crystal  case  functional  remark  result
F interstitial at the coincidence-site-lattice interface between RuAl(110) and Ti-terminated TiN(111)  areal solute density 1/1.64 nm⁻², commensurate 13:21 surface cells, θ = 11.3°, ε(TiN) = 1.7%, -1.2%  DFT-r2SCAN  not checked against measurements; an idealized interface, with no sites tried inside the TiN; the conductor would break within itself first  surface segregation energy of an interstitial solute from bulk RuAl onto the RuAl fracture surface (< 0 when bound) -4.48 eV
interstitial oxygen at the coincidence boundary between RuAl(110) and the Ta-terminated (0001) surface of WC-type TaN  areal solute density 1/1.51 nm⁻², commensurate 6:10 surface cells, θ = 24.7°, ε(TaN) = 1.6%, -0.5%  DFT-r2SCAN  not checked against measurements; an idealized interface, with no sites tried inside the TaN; its electronic state is unsure; the host has moments that may be an artifact; the conductor would break within itself first  interstitial-solute segregation energy to the TaN fracture surface from bulk RuAl (negative for favorable segregation) -4.74 eV